Calculated properties

Within r2SCAN+rVV10, a surface Hf atom (bonded to 6 O and H; 1.6 Å below the adsorbate-free surface's top heavy atom) beside intact adsorbed SiHMe3 on hydroxylated m-HfO₂(1̄11) with terminal and bridging OH coverages of 2.3 and 2.3 nm⁻² (coverage 0.76 × 10¹⁴ cm⁻²) is found to have a min. Hf-O bond distance of 2.02 Å, a longest Hf–O bond length of 2.24 Å and a hafnium–hydrogen bond length of 2.17 Å.